formula  space group  method  formation enthalpy [eV atom⁻¹]  observed
MgBe2Se3  Cmc21  HSEsol  -1.08  -
Ca2Si3O8  C2/m  r2SCAN+rVV10  -3.12  -
TaNbW2S8  Pmm2  HSE  -1.02  -
Ba2As  R-3m  r2SCAN+rVV10  -1.08  -
HgCd3Te4  I-42m  HSE  -0.51  -
CaF2  Fm-3m  r²SCAN  -4.25  formation enthalpy -290.3 kcal/mol, or -4.196 eV/atom
L21 ErAu2In  -  r²SCAN  -0.78  -
zinc-blende GaP  F-43m  HSEsol  -0.51  formation enthalpy -102 kJ/mol (cubic)